Calculated properties

compound; symmetry; case; theory; remark; result
CdZn3O4; Cm; +2% uniaxial strain along [100], other dimensions held; PBE; -; "energy relative to the unstrained cell 2.530 meV/atom; uniaxial stress, positive in tension 3.256 GPa"
orthorhombic SnGeO4; Pmn2_1; +2% biaxial strain parallel to (010); PBE; doubtful; energy relative to the unstrained cell 7.570 meV/atom
Ti5NbN6; P-3m1; +0.75% uniaxial strain along [1-100]; SevenNet-0 (machine-learned potential); -; "energy relative to the unstrained cell 0.426 meV/atom; uniaxial stress, positive in tension 1.820 GPa"
monoclinic TaNbO5; P2_1/m; -4.5% biaxial strain in (001), no Poisson relaxation; PET-MAD-S 1.6 (machine-learned potential); -; "energy relative to the unstrained cell 81.98 meV/atom; mean in-plane stress, positive in tension -24.97 GPa"
rhombohedral InGa2AlO6; R3; [1-100] axis strained uniaxially by -0.5%; SevenNet-0 (machine-learned potential); -; "energy relative to the unstrained cell 0.180 meV/atom; uniaxial stress, positive in tension -1.108 GPa"
tetragonal HfZrO4 (HZO); P-4m2; +1.6% biaxial strain in (001), no Poisson relaxation; PBE; -; "energy relative to the unstrained cell 10.16 meV/atom; mean in-plane stress, positive in tension 8.734 GPa"
InAlO3; R3c; +1.5% biaxial strain in the (0001) plane; SevenNet-0 (machine-learned potential); -; "energy relative to the unstrained cell 5.748 meV/atom; mean in-plane stress, positive in tension 5.724 GPa"
orthorhombic FeCoNi; Imm2; [010] axis strained uniaxially by -1%; EAM (force field); -; "energy relative to the unstrained cell 0.335 meV/atom; uniaxial stress, positive in tension -0.699 GPa"
tetragonal Nb2CN; P4/mmm; [001]–[110] shear strain: +1.5%; PET-OMat-S (machine-learned potential); -; "energy relative to the unstrained cell 0.751 meV/atom; shear stress 1.442 GPa"
C (carbon); -; 2D sheet, +2.4% in-plane biaxial strain; PBE; -; "energy relative to the unstrained cell 36.70 meV/atom; mean in-plane stress, positive in tension 8.805 N/m"
Janus SnSSe; -; +1.5% biaxial strain parallel to (0001); LDA; -; "energy relative to the unstrained cell 3.921 meV/atom; mean in-plane stress, positive in tension 1.853 GPa"
4H-Ge; P63/mmc; +3% biaxial strain in the (0001) plane; GFN1-xTB (tight binding); -; "energy relative to the unstrained cell 17.12 meV/atom; mean in-plane stress, positive in tension 3.429 GPa"
Sn5Ge4Si; Cm; +1% uniaxial strain along [010]; PET-OMat-S (machine-learned potential); -; "energy relative to the unstrained cell 0.621 meV/atom; uniaxial stress, positive in tension 0.683 GPa"
Pb2Sn2I7Br; -; 2D sheet, +2% in-plane biaxial strain; r2SCAN; -; "energy relative to the unstrained cell 2.964 meV/atom; mean in-plane stress, positive in tension 0.388 N/m"
cubic Cs2FeCdC6N6; Fm-3m; +2.4% biaxial strain parallel to (001); PBE; -; "energy relative to the unstrained cell 5.249 meV/atom; mean in-plane stress, positive in tension 1.708 GPa"
hexagonal ZrBeSi; P6_3/mmc; -0.75% biaxial strain parallel to (10-10); WC; -; "energy relative to the unstrained cell 1.646 meV/atom; mean in-plane stress, positive in tension -2.363 GPa"